At the r²SCAN level, an O atom (bonded to 2 In and 1 Ga at 1.83 to 2.22 Å) in InGaZnO4 (amorphous, low density, 4.75 g/cm³) (sample 7, generated by quenching, no defect introduced) (remark: such values missed their lab check; a learned potential made the glass; the sign means little, as η is near 1) shows a ¹⁷O C_Q of 3.06 MHz and a quadrupole asymmetry parameter η of 0.99. According to r²SCAN, an O atom (bonded to 2 In and 1 Zn; 3.43 Å from the defect) at interstitial H (charge -1; as a hydroxyl; nearest metals In at 2.6 Å, In at 2.6 Å, Zn at 2.7 Å, Zn at 2.8 Å and Zn at 3.0 Å) in amorphous 2:1:2 indium-gallium-zinc oxide (remark: such values missed their lab check; a learned potential made the glass; it may ionize in a larger cell; metals trap two of the electrons, and in HSE06 such forms are almost never as stable as charge +1; includes a lasting rearrangement of the glass) has a ¹⁷O C_Q of 5.49 MHz and a quadrupole asymmetry parameter η of 0.12.